At the DFT (LDA) level, a Sn_Si center in orthorhombic CdZn3Si2O8 (space group Imm2) (site fraction 1/4) shows a calculated widest gap near the Fermi level of 1.305 eV and a calculated gap between filled and empty levels of 1.305 eV.

At the r2SCAN+rVV10 level, monoclinic Y6PSe3S2 (space group C2/m) shows a formation energy of -2.20 eV per atom.